With r2SCAN, we obtain for an O atom (bonded to 2 Ga and 1 Zn; 3.60 Å from the defect) at an O vacancy (charge +2; the missing O was bonded to 3 Ga; nearest metals Ga at 2.5 Å, Ga at 3.3 Å, Zn at 3.3 Å, Zn at 3.4 Å and Ga at 3.5 Å) in Ga-Zn-O in the amorphous phase (Ga:Zn at. ratio 2:1) (remark: not checked against measurements; a learned potential made the glass; includes a lasting rearrangement of the glass; without the cell's charged background, about 0.2 eV higher per unit of positive charge; with the core hole its sign may differ) an initial-state O 1s binding-energy shift (relative to its element's mean in the defect-free film) of -0.49 eV and an initial-state O 1s binding-energy shift (relative to the same atom without the defect) of -0.04 eV.